Calculated properties

| Compound | Space group | Case | Functional | Remark | Highest optical phonon frequency at Γ [1/cm] |
|---|---|---|---|---|---|
| Ca2AuSn | P4/mmm | - | PET-OMAD-S (machine-learned potential) | without LO-TO splitting | 185 |
| scandium gold sulfide Sc₅AuS₈ | F4̄3m, no. 216 | - | r2SCAN | without LO-TO splitting | 381 |
| ordered Nb₂Ge₀.₅Si₀.₅N | P6̄m2, no. 187 | - | PET-OMAD-S (machine-learned potential) | without LO-TO splitting | 518 |
| ordered Hf₁.₅Ti₀.₅Rh | P4mm, no. 99 | - | r2SCAN | without LO-TO splitting | 264 |
| NiAu₅ intermetallic | Cmmm, no. 65 | - | HSE06 | without LO-TO splitting | 159 |
| Pb₄CdS₃Se₂ | I4mm, no. 107 | - | PBEsol | doubtful: differences from other cells or methods may come from unequal k-meshes, smearings or other settings; without LO-TO splitting | 211 |
| CsTaN2 | Fd-3m | on the lattice of CsVN2 | PET-OMat-S (machine-learned potential) | without LO-TO splitting | 1422 |
| SnPbGe₃Si₃ | Pm, no. 6 | ε_biax = -2% in the (001) plane | PBEsol | without LO-TO splitting | 398 |
| cesium actinium fluoride CsAcF₄ | P4/mmm, no. 123 | uniaxial strain ε = +1% along [001] | PBEsol | without LO-TO splitting | 347 |
| TaNb₂Co₂Mo intermetallic | Cmmm, no. 65 | - | HSE06 | without LO-TO splitting | 254 |
| Pt₂AsTe | P6̄m2, no. 187 | - | HSE06 | without LO-TO splitting | 169 |
| Ga3AlSbAs3 | Amm2 | - | GFN1-xTB (tight binding) | without LO-TO splitting | 292 |